{"formula": "ordered WSe1.5Te0.5", "sg": "Cm, No. 8", "xc": "rVV10", "energy relative to the Imm2 order with 36% unlike pairs [meV/atom]": -1.636}